Computed values

InGaAl2O6 (Cm) was studied in MACE-MPA-0 (machine-learned potential) (remark: doubtful: the cell and its end members may not have kept one structure), where its mixing enthalpy with respect to Cm GaAlO3 and Cm InAlO3 equals -30.83 meV/atom.